Crystal  Space group  Case  Method  net spin moment [μB per atom]
YMnFeGe2  I-4m2  (100) surface, 5.8 Å film  HSE06 hybrid DFT  1.2